First-principles data

We ran RPBE on diffusion of the Cu vacancy along the coincidence interface of Al-terminated θ-CuAl2(001) with O-terminated α-quartz SiO2(0001) (matched at 3:5 surface cells, rotated by 15°, SiO2 strained by 3.5% and -0.4%) (remark: the same calculation in r2SCAN missed its lab check; an idealized interface) and found that its segregation energy from the same defect in bulk CuAl2 (negative if bound) is -0.94 eV.
When diffusion of the Cu vacancy along the (112)[1-10] symmetric tilt grain boundary in θ-CuAl2 is calculated with PBEsol (remark: not checked against measurements), the segregation energy from the same defect in bulk CuAl2 (negative if bound) is -0.81 eV.